Calculated properties

rearranged form of fluorinated wurtzite ZnO(10-10), with F, after replacing 3.0 O per nm² by 2 F each, reaction O(surface) + F2(g) → 2 F(surface) + 1/2 O2(g), 1.34 nm² cell by RPBE//r2SCAN+rVV10 (remark: not checked against measurements; a rebuilt layer, which a real surface needn't reach) → average ΔE of reaction over the coverage range from zero to the present coverage -3.80 eV
rupture of the Si–O linkage of SiF$_3$-OSiH$_3$ (a molecular model of SiO$_2$) in water on attack by HO$_2$⁻ (whose O–O linkage stays intact), 3 additional explicit water molecules, 1 M etchant, associative mechanism by LC-ωPBE-D3(BJ)/SMD//B3LYP-D4 (remark: this method missed its lab check) → ΔG$_{TS4}$ relative to the sum of the isolated reactants (transfer of 3 H, T = 25 °C) -14.1 kJ/mol, Gibbs free energy change from the separated reactants to the fourth intermediate (an adduct) at 25 °C -26.4 kJ/mol, relative Gibbs energy of the post-reaction complex (25 °C, separated reactants as zero) -45.0 kJ/mol